DFT results

Q: What does r2SCAN ΔSCF on r2SCAN+rVV10 geometries give for a surface W atom (bonded to 10 W, and to Ti of the adsorbate; level with the adsorbate-free surface's top heavy atom; one of 2 alike) beside the adsorbed product of the step TiCl3* → TiCl2* + Cl* (earlier: TiCl4 dissociates at its bond to Cl) on bare W(110) (coverage 0.88 per nm²) (remark: its lab check passed, but had no case like this; the product may have lower forms)?
A: The W 4f7/2 binding energy (referenced to the Fermi level, calibrated to one measured line) is 30.84 eV, the binding energy offset of the tungsten 4f7/2 photoemission peak from the substrate's own peak is -0.55 eV, the initial-state part of BE(W 4f7/2) − BE(substrate W 4f7/2) is -0.49 eV and the final-state term of ΔEB(W 4f7/2) relative to the substrate peak is -0.06 eV.